DFT results

At the r2SCAN meta-GGA level, S substituting for As at the As core of an intrinsic (vacancy-type) Frank partial in gallium arsenide in F-43m, No. 216 (Burgers vector b = 1/3⟨111⟩, dislocation line ∥ ⟨110⟩, stacking fault plane (111), most stable core found, defect spacing along the line 16.0 Å) shows a nearest-neighbor distance of S at the dislocation core, charge state +1 of 2.34 Å, a Löwdin charge on S at the dislocation core in charge state +1 of -0.17 e, a core-centre distance of the minimum-energy site, charge +1 of 4.4 Å and an excess Voronoi volume of its most stable site in the clean dislocation core, for charge state +1 of -2.9 %.